r2SCAN predicts that B7 N4 P3 (I-4m2) (uniaxially strained by +1% along [100]) has an energy relative to the unstrained structure of 1.269 meV/atom and a σ (uniaxial, tension positive) of 5.297 GPa. PET-OMAD-S (machine-learned potential) gives L12 Pt3In (Pm-3m) (+0.8% uniaxial strain along [110]) an energy relative to the unstrained structure of 0.516 meV/atom and a σ (uniaxial, tension positive) of 1.297 GPa.